* ZnInGaTe₄ in I4̄, no. 82: r2SCAN+rVV10 shear modulus 20 GPa, Young's modulus 50 GPa
* corundum-type Mg4Ta2O9 in P-3c1: HSE06 calculated band gap 5.97 eV
* Sn₃S₂Cl₂ in C2/m, no. 12: optB86b-vdW density 4.31 g/cm³, energy above competing phases 49 meV/atom
* PbDy₂Te₄ in P2/m, no. 10: HSE06 (remark: 4f levels left out) calculated band gap 1.71 eV